First-principles data

monoclinic HgZn$_2$Se$_3$(101) (Cc, monoclinic); r2SCAN+rVV10; surface energy 0.5 J/m2